Computed values

We ran RPBE-D3//r2SCAN+rVV10 on HfCl4 on the hydrogen-terminated diamond (111) surface (one H per top-layer C atom) (non-dissociative adsorption, θ = 1.14 nm⁻²) (remark: not checked against measurements) and found that its adsorption energy, defined as E(adsorbate/surface) − E(surface) − E(free adsorbate) is -0.39 eV.

We ran r2SCAN+rVV10 on RuCp2 adsorbed on hydroxylated monoclinic HfO2(-111), with 2.3 terminal OH, 2.3 bridging OH and 2.3 H2O per nm² (non-dissociative adsorption, θ = 0.76 nm⁻²) (remark: not checked against measurements) and found that its adsorption energy, defined as E(adsorbate/surface) − E(surface) − E(free adsorbate) is -0.81 eV.

We ran ωB97M-V//r2SCAN+rVV10 on CO/Si(110):H, with each top-layer Si bonded to a single H (non-dissociative adsorption, θ = 0.80 nm⁻²) (remark: not checked against measurements) and found that its adsorption energy, defined as E(adsorbate/surface) − E(surface) − E(free adsorbate) is -0.11 eV.

We ran vdW-DF2 on the clean Pt(111) surface with adsorbed methanol (non-dissociative adsorption, θ = 0.94 nm⁻²) (remark: the same calculation in r2SCAN+rVV10 missed its lab check) and found that its adsorption energy, defined as E(adsorbate/surface) − E(surface) − E(free adsorbate) is -0.44 eV.

When MeSH adsorbed on W(110), with half a layer of O in threefold hollows (2×1) (non-dissociative adsorption, θ = 0.88 nm⁻²) is calculated with r2SCAN+rVV10 (remark: not checked against measurements; at best metastable, as a reacted form is lower in r2SCAN+rVV10), the adsorption energy, defined as E(adsorbate/surface) − E(surface) − E(free adsorbate) is -1.16 eV.

We ran r2SCAN+rVV10 on atomic Br adsorbed on bare Cu(111) (coverage 1.14 per nm²) (remark: this method missed its lab check) and found that its adsorption energy, defined as E(adsorbate/surface) − E(surface) − E(free adsorbate) is -3.32 eV and its adsorption energy using one-half the total energy of free Br2 as the zero is -2.15 eV.

When adsorbed SiF3I on the Mo–Si-terminated t-MoSi2(110) surface (t = tetragonal) is calculated with rev-vdW-DF2 (remark: this method missed its lab check), the energy of adsorption (negative = exothermic) is -0.80 eV and the formation energy ΔEf with respect to gaseous HF, SiH4, HI and H2 is -5.22 eV.

When AlMe2Cl adsorbed on β-Si3N4(10-10) with 4.5 NH2 and 4.5 NH per nm² (non-dissociative adsorption, θ = 0.76 nm⁻²) is calculated with RPBE-D3//r2SCAN+rVV10 (remark: not checked against measurements; counts from the monomer, though the vapour can be largely dimers), the adsorption energy, defined as E(adsorbate/surface) − E(surface) − E(free adsorbate) is -1.81 eV.

We ran rev-vdW-DF2//r2SCAN+rVV10 on Ta(NMe2)5 adsorbed on hydroxylated α-Al2O3(0001), with 15.3 bridging OH per nm² (non-dissociative adsorption, θ = 0.73 nm⁻²) (remark: not checked against measurements) and found that its adsorption energy, defined as E(adsorbate/surface) − E(surface) − E(free adsorbate) is -0.76 eV.

We ran rev-vdW-DF2//r2SCAN+rVV10 on TiCl4 adsorbed on GaAs(100)-(2×2), ending in As dimers with one H each (coverage 0.78 per nm², intact) (remark: not checked against measurements) and found that its adsorption energy, defined as E(adsorbate/surface) − E(surface) − E(free adsorbate) is -0.57 eV.

We ran RPBE-D3//r2SCAN+rVV10 on hydroxylated anatase TiO2(001) (4.7 terminal OH per nm²) with adsorbed GaCl3 (non-dissociative adsorption, θ = 0.78 nm⁻²) (remark: not checked against measurements; the real surface's reconstruction is left out; counts from the monomer, though the vapour can be largely dimers) and found that its adsorption energy, defined as E(adsorbate/surface) − E(surface) − E(free adsorbate) is -1.47 eV.

When atomically adsorbed nitrogen on bare β-Mo2N(001) (0.69/nm² coverage) is calculated with vdW-DF2 (remark: the same calculation in r2SCAN+rVV10 missed its lab check; the surface is metastable, as it has a lower form), the adsorption energy, defined as E(adsorbate/surface) − E(surface) − E(free adsorbate) is -5.79 eV and the adsorption energy using one-half the total energy of free N2 as the zero is -0.67 eV.

When RuCp2 adsorbed on bare Ru(0001) (non-dissociative adsorption, θ = 0.99 nm⁻²) is calculated with r2SCAN+rVV10 (remark: this method missed its lab check; partly dissociated, with a bond stretched by over 18%; at best metastable, as a reacted form is lower in r2SCAN+rVV10), the adsorption energy, defined as E(adsorbate/surface) − E(surface) − E(free adsorbate) is -1.80 eV.

When AlH2(dmap) adsorbed on Al-terminated θ-CuAl2(001) (dmap: 1-dimethylamino-2-propoxide) is calculated with r2SCAN+rVV10//rev-vdW-DF2 (remark: the same calculation in rev-vdW-DF2 missed its lab check), the energy of adsorption (negative = exothermic) is -2.53 eV and the ΔEf (vs. Al(s), CH4(g), H2O(g), NH3(g), H2(g)) is 1.77 eV.

When pyridine adsorbed on amorphous SiO2 with 2.1 OSiMe3 and 2.1 OH per nm² (non-dissociative adsorption, θ = 0.69 nm⁻²) is calculated with rev-vdW-DF2//r2SCAN+rVV10 (remark: not checked against measurements; distant slab atoms move, so it may depend on the cell's size; one small patch, and a learned potential made the glass; the surface is metastable, as it has a lower form), the adsorption energy, defined as E(adsorbate/surface) − E(surface) − E(free adsorbate) is -0.74 eV.

When trisilylamine adsorbed on bare monoclinic ZrO2(-111) (coverage 0.75 per nm², intact) is calculated with RPBE-D3//r2SCAN+rVV10 (remark: not checked against measurements; at best metastable, as a reacted form is lower in r2SCAN+rVV10), the adsorption energy, defined as E(adsorbate/surface) − E(surface) − E(free adsorbate) is -1.14 eV.

When NH3 on the 0.25 ML fcc-O (2×2) precovered Ir(111) surface (non-dissociative adsorption, θ = 0.98 nm⁻²) is calculated with RPBE (remark: not checked against measurements), the adsorption energy, defined as E(adsorbate/surface) − E(surface) − E(free adsorbate) is -0.97 eV.

When adsorbed RuO4 on hydroxylated bixbyite-type Y2O3(111), 3.1 bridging OH/nm² (non-dissociative adsorption, θ = 0.52 nm⁻²) is calculated with HSE06-D3//r2SCAN+rVV10 (remark: not checked against measurements; the gap nearly closes, so it's sensitive to the cell and method), the adsorption energy, defined as E(adsorbate/surface) − E(surface) − E(free adsorbate) is -1.31 eV.

When H2O adsorbed on GaN(10-10), with one OH on each top Ga and one H on each top N (coverage 1.01 per nm², intact) is calculated with RPBE-D3//r2SCAN+rVV10 (remark: not checked against measurements), the adsorption energy, defined as E(adsorbate/surface) − E(surface) − E(free adsorbate) is -0.53 eV.

We ran rev-vdW-DF2 on CH4(ads) on clean Mo(110) (non-dissociative adsorption, θ = 0.89 nm⁻²) (remark: the same calculation in r2SCAN+rVV10 missed its lab check) and found that its adsorption energy, defined as E(adsorbate/surface) − E(surface) − E(free adsorbate) is -0.12 eV.

We ran r2SCAN+rVV10//rev-vdW-DF2 on atomic chlorine on the cobalt/silicon-terminated (100) face of CoSi precovered with silicon at 16.6 atoms/nm² (slab area 1.56 × 10⁻¹⁴ cm² per cell) (remark: the same calculation in rev-vdW-DF2 missed its lab check on clean surfaces; the surface itself rearranges; the layer rearranges into a lower form than its reference; the slab's lower magnetic state isn't used) and found that its energy of adsorption (negative = exothermic) is -4.31 eV.

When O2 on CH2CHCH2/Rh(111) at a precoverage of 2.0 CH2CHCH2/nm² (slab area 1.01 × 10⁻¹⁴ cm² per cell) is calculated with rev-vdW-DF2 (remark: this method missed its lab check on clean surfaces), the energy of adsorption (negative = exothermic) is -1.85 eV.

We ran rev-vdW-DF2//r2SCAN+rVV10 on atomic O adsorbed on Ge(111), with one Cl on each top Ge atom (0.80/nm² coverage) (remark: not checked against measurements; a bond of the surface opens) and found that its adsorption energy, defined as E(adsorbate/surface) − E(surface) − E(free adsorbate) is -4.42 eV and its adsorption energy using one-half the total energy of free O2 as the zero is -1.34 eV.

We ran RPBE-D3//r2SCAN+rVV10 on CH4 on bare alpha-MoO3(010) (non-dissociative adsorption, θ = 0.77 nm⁻²) and found that its adsorption energy, defined as E(adsorbate/surface) − E(surface) − E(free adsorbate) is -0.11 eV.

We ran rev-vdW-DF2 on adsorbed HCl on NiSi(111) (mixed Ni/Si termination, Cl precoverage 6.9 nm⁻²) (slab area 1.16 × 10⁻¹⁴ cm² per cell) (remark: this method missed its lab check on clean surfaces) and found that its energy of adsorption (negative = exothermic) is -0.27 eV and its change in adsorption energy relative to the clean surface (positive = weaker binding) is 0.01 eV.

When O3 on H-terminated 4H-SiC(0001), all top-layer Si dangling bonds capped by H (non-dissociative adsorption, θ = 1.02 nm⁻²) is calculated with r2SCAN+rVV10 (remark: not checked against measurements; at best metastable, as a reacted form is lower in r2SCAN+rVV10), the adsorption energy, defined as E(adsorbate/surface) − E(surface) − E(free adsorbate) is -0.18 eV.

We ran r2SCAN+rVV10 on Hf(NEtMe)4 adsorbed on TiN(111), with a full layer of O in the places of the next N, and H on one O in three (non-dissociative adsorption, θ = 0.62 nm⁻²) (remark: not checked against measurements; an idealized termination; at best metastable, as a reacted form is lower in r2SCAN+rVV10) and found that its adsorption energy, defined as E(adsorbate/surface) − E(surface) − E(free adsorbate) is -1.15 eV.

We ran vdW-DF2 on Mo(C6H6)2/H(1 ML, fcc)/Co(0001) (non-dissociative adsorption, θ = 1.19 nm⁻²) (remark: not checked against measurements) and found that its adsorption energy, defined as E(adsorbate/surface) − E(surface) − E(free adsorbate) is -0.92 eV.

When GeH4 on clean MgO(100) (non-dissociative adsorption, θ = 0.71 nm⁻²) is calculated with HSE06-D3//r2SCAN+rVV10 (remark: not checked against measurements), the adsorption energy, defined as E(adsorbate/surface) − E(surface) − E(free adsorbate) is -0.45 eV.

When Ni(acac)2 adsorbed on Al/Ni-terminated NiAl(110) precovered with 1.2 acac per nm² (1.64 nm² cell, acac: acetylacetonate) is calculated with optB88-vdW//rev-vdW-DF2 (remark: the same calculation in rev-vdW-DF2 missed its lab check on clean surfaces), the energy of adsorption (negative = exothermic) is -2.00 eV and the change in adsorption energy relative to the clean surface (positive = weaker binding) is 0.04 eV.

We ran RPBE-D3//r2SCAN+rVV10 on TiCl4 on the clean wurtzite ZnO(10-10) surface (non-dissociative adsorption, θ = 0.75 nm⁻²) (remark: not checked against measurements; at best metastable, as a reacted form is lower in r2SCAN+rVV10) and found that its adsorption energy, defined as E(adsorbate/surface) − E(surface) − E(free adsorbate) is -2.83 eV.

When Al(CH3CH(CH2)CH3)2(EtCp) adsorbed on Al/Ir-terminated IrAl(110) is calculated with rev-vdW-DF2 (remark: this method missed its lab check), the energy of adsorption (negative = exothermic) is -3.36 eV and the formation energy referenced to solid Al and gas-phase CH4 and H2 is 8.68 eV.